Computed values

* gas-phase reaction HfCpCl3 + Si(O)(OSiH3)2 → Hf(OSi(OSiH3)2(cyclo[CHCHCHCHCH]))Cl3, second reactant: a molecular model of a silanone, which is an Si=O; surface modeled: silica: ωB97X-D3(BJ) R_Hf–C (reacting bond in reactant 1) 2.47 Å, Hf-C Mayer BO (reacting bond, reactant 1) 1.82, Hirshfeld partial charge on the Hf atom of the first reactant 0.56 e